First-principles data

tetragonal silver monoiodide, (001)-plane biaxial strain: +3% by GFN1-xTB (tight binding) (remark: doubtful: it relaxed to a cell whose proportions differ from the given one's by over 8%) -> strain energy Es 2.255 meV atom⁻¹, avg. in-plane stress (+ = tension) 0.363 GPa
BiS₃Sb (Immm, orthorhombic) by PBEsol -> density of states within about 0.2 eV of the Fermi energy 0.331 states/eV per atom
Cu₃Ni₃Sn₂ (Pm, monoclinic), +2% uniaxial deformation along [100] by rev-vdW-DF2 -> density of states within about 0.2 eV of the Fermi energy 0.509 states/eV per atom
CoCuMnPd (Pmm2, orthorhombic) by MACE-MPA-0 (machine-learned potential) -> mean atomic volume 13.2 Å^3/atom